Simulation summary

Crystal & System & Method & Remark & log10 of the gas-surface reaction rate in s⁻¹ per free site at a reactant gas pressure of 1 Torr and 400 °C & log10 of the gas-surface reaction rate in s⁻¹ per free site at a reactant gas pressure of 1 Torr and 600 °C & log10 of the gas-surface reaction rate in s⁻¹ per free site at a reactant gas pressure of 1 Torr and 800 °C & log10 of the gas-surface reaction rate in s⁻¹ per free site at a reactant gas pressure of 1 Torr and 1000 °C & log k (base 10, s⁻¹) referenced to the adsorbed state, T = 400 °C & log k (base 10, s⁻¹) referenced to the adsorbed state, T = 600 °C \\
\hline
Si(110) surface with all other surface sites capped by H & reaction SbH3(g) → SbH2* + H* (dissociative adsorption) at two bonded surface atoms (bare Si and bare Si), surface cell area 1.25 nm² & transition-state theory on HSE06-D3(BJ)//r2SCAN+rVV10 with a CCSD(T) cluster correction & r2SCAN+rVV10 missed its lab check on barriers & 3.6 & 3.3 & 3.1 & 3.0 & 10.7 & 11.0 \\